Computed values

hydroxylated monoclinic ZrO2(-111), with 4.5 bridging OH per nm², reaction O-H* + Ru(tmm)(CO)3 → O-Ru(CO)3(tmm·H)* (Ru(tmm)(CO)3 = tricarbonyl(trimethylenemethane)ruthenium) at a full inhibitor layer of butanal (bound by butanal + H* → C4H9O*; 3.0 per nm²), 1.33 nm² cell, gas at 10 Pa | transition-state theory on ωB97M-V//r2SCAN+rVV10 (remark: not checked against measurements; from a constrained structure, not a true saddle; the product can fall back, so it assumes a further step that takes 1 s; the true top may be higher; with estimated vibrations) | log10 of the net rate per site in s⁻¹, ignoring competing reactions (150 °C) -22.5 | log10 of the net rate per site in s⁻¹, ignoring competing reactions (250 °C) -20.8 | log10 of the net rate per site in s⁻¹, ignoring competing reactions (350 °C) -19.6
clean (0001) surface of ruthenium, reaction [C2H3O2]* + HfCp2Cl2 → Cl* + [C2H3O2]Hf(C5H5)2Cl* (HfCp2Cl2 = dichlorobis(cyclopentadienyl)hafnium) at a full inhibitor layer of acetic acid (bound by AcOH → C2H3O2* + ½ H2; 7.6 per nm²), 1.57 nm² cell, gas at 10 Pa | transition-state theory on rev-vdW-DF2//r2SCAN+rVV10 (remark: not checked against measurements; from a constrained structure, not a true saddle; the final products' energy is unknown; with estimated vibrations) | log10 of the net rate per site in s⁻¹, ignoring competing reactions (150 °C) -44.6 | log10 of the net rate per site in s⁻¹, ignoring competing reactions (250 °C) -36.6 | log10 of the net rate per site in s⁻¹, ignoring competing reactions (350 °C) -31.0
clean (110) surface of tungsten, reaction Hf(NMe2)4 → Hf(NMe2)3* + NMe2* (Hf(NMe2)4 = tetrakis(dimethylamido)hafnium) at a full inhibitor layer of p-toluidine (bound by toluidine → C7H8N* + ½ H2; 2.0 per nm²), 1.48 nm² cell, gas at 10 Pa | transition-state theory on r2SCAN+rVV10 (remark: not checked against measurements; a by-product's leaving isn't counted; an unconfirmed saddle; other bonds change too; the inhibitors move aside, over an unknown barrier; with estimated vibrations) | log10 of the net rate per site in s⁻¹, ignoring competing reactions (150 °C) -22.7 | log10 of the net rate per site in s⁻¹, ignoring competing reactions (250 °C) -19.7 | log10 of the net rate per site in s⁻¹, ignoring competing reactions (350 °C) -17.6
a-SiO$_2$ (4.1 OH/nm²), reaction O-H* + Hf(MeCp)2Me(OMe) → O-Hf(MeCp)2(OMe)* + CH4 (Hf(MeCp)2Me(OMe) = methoxo(methyl)bis(methylcyclopentadienyl)hafnium) at a full inhibitor layer of acetic acid (bound by AcOH + OH* → C2H3O2* + H2O; 3.4 per nm²), less one molecule per cell,, 1.45 nm² cell, gas at 10 Pa | transition-state theory on ωB97M-V//r2SCAN+rVV10 (remark: not checked against measurements; one patch of a glass that a learned potential made; the slab has a lower form; with estimated vibrations) | log10 of the net rate per site in s⁻¹, ignoring competing reactions (150 °C) -2.8 | log10 of the net rate per site in s⁻¹, ignoring competing reactions (250 °C) -2.6 | log10 of the net rate per site in s⁻¹, ignoring competing reactions (350 °C) -2.5
non-crystalline Si$_3$N$_4$ with 4.3 surface NH$_2$ and 4.3 surface NH per square nanometer, reaction N-H* + SiH2(NEt2)2 → N-SiH(NEt2)2* + H2 (SiH2(NEt2)2 = bis(diethylamino)silane), 2.33 nm² cell, gas at 10 Pa | transition-state theory on rev-vdW-DF2//r2SCAN+rVV10 (remark: this method missed its lab check on sticking probabilities; its edge-sharing tetrahedra may be unusually reactive; one patch of a glass that a learned potential made; the slab has a lower form; with estimated vibrations) | log10 of the net rate per site in s⁻¹, ignoring competing reactions (150 °C) -10.3 | log10 of the net rate per site in s⁻¹, ignoring competing reactions (250 °C) -8.9 | log10 of the net rate per site in s⁻¹, ignoring competing reactions (350 °C) -7.9 | log10 of the net rate per site in s⁻¹, ignoring competing reactions (450 °C) -7.1
a-HfO$_2$ (6.7 OH/nm²), reaction ZrCl4 → ZrCl3* + Cl*, 1.19 nm² cell, gas at 10 Pa | transition-state theory on ωB97M-V//r2SCAN+rVV10 (remark: r2SCAN+rVV10 missed its lab check on sticking probabilities; includes a surface proton's move; one patch of a glass that a learned potential made; the product can fall back, so it assumes a further step that takes 1 s) | log10 of the net rate per site in s⁻¹, ignoring competing reactions (150 °C) -4.2 | log10 of the net rate per site in s⁻¹, ignoring competing reactions (250 °C) -3.2 | log10 of the net rate per site in s⁻¹, ignoring competing reactions (350 °C) -2.6 | log10 of the net rate per site in s⁻¹, ignoring competing reactions (450 °C) -2.1
bare NiSi(010) slab cut from the Pnma cell with b as its shortest edge, reaction SiMe3(NMe2) → C5H14NSi* + H* (by C-H scission; SiMe3(NMe2) = (dimethylamino)trimethylsilane), 1.13 nm² cell, gas at 10 Pa | transition-state theory on rev-vdW-DF2//r2SCAN+rVV10 (remark: this method missed its lab check on sticking probabilities; assumes that the H is carried off; the slab has a lower form; with estimated vibrations) | log10 of the net rate per site in s⁻¹, ignoring competing reactions (150 °C) 0.4 | log10 of the net rate per site in s⁻¹, ignoring competing reactions (250 °C) -0.1 | log10 of the net rate per site in s⁻¹, ignoring competing reactions (350 °C) -0.5 | log10 of the net rate per site in s⁻¹, ignoring competing reactions (450 °C) -0.8
a-Al$_2$O$_3$ (7.2 OH/nm²), reaction [C8H17S]* + MoO2Cl2 → Cl* + [C8H17S]MoO2Cl at a full inhibitor layer of 1-octanethiol (bound by OctSH + OH* → C8H17S* + H2O; 4.5 per nm²), less one molecule per cell,, 1.11 nm² cell, gas at 10 Pa | transition-state theory on r2SCAN+rVV10 (remark: not checked against measurements; from a constrained structure, not a true saddle; one patch of a glass that a learned potential made; the slab has a lower form; the true top may be higher; with estimated vibrations) | log10 of the net rate per site in s⁻¹, ignoring competing reactions (250 °C) 2.7 | log10 of the net rate per site in s⁻¹, ignoring competing reactions (400 °C) 2.5 | log10 of the net rate per site in s⁻¹, ignoring competing reactions (550 °C) 2.1